Within HISS, an O vacancy with 2 Al in place of Hf and Zr beside it near the interface of orthorhombic Hf0.5Zr0.5O2(100) on amorphous SiO2 (0.3 Å into the orthorhombic Hf0.5Zr0.5O2 from interface 1) (remark: one site in one model; shallow levels aren't counted) is found to have a stable charge with the Fermi level at the VBM of orthorhombic Hf0.5Zr0.5O2 of 2 e and a stable charge with the Fermi level at the CBM of orthorhombic Hf0.5Zr0.5O2 of -2 e.